| compound | space group | system | functional | E_vac − E_VBM [eV] |
|---|---|---|---|---|
| ordered Cd0.875Zn0.125Te | F-43m | (110) surface, Te-terminated, with half a plane of Cd4Te2 and Cd3ZnTe4 beneath, from the bulk band edges | HSE06 | 5.9 |